[PBEsol] BaAg2SiO3Se in Cmm2, biaxially strained by -1% in the (100) plane: average electron effective mass = 0.31 m_e
[WC] BiNbO4 in Cmc21 (remark: doubtful): average electron effective mass = 0.91 m_e
[MGGAC] C20H17ClN2O4 in P1, under 4 GPa (remark: doubtful): average electron effective mass = 4.31 m_e
[BEEF-vdW] Sb4TeSe3Cl4 in P3m1, biaxially strained by -2.4% in the (0001) plane, cell otherwise fixed: average electron effective mass = 0.26 m_e